Simulation summary

We ran DFT (LDA) on a neutral Ti vacancy in C54 TiGe2 [Fddd] (36-atom cell) and found that its mean outward displacement of first-shell atoms from the defect site is -0.042 Å and its largest host-atom relaxation distance is 0.120 Å.